Calculated properties

| formula | space group | method | magnetic moment per atom [μB per atom] |
|---|---|---|---|
| Fe2AgGa3 | P4/mmm, #123 | DFT (PBEsol) | 0.13 |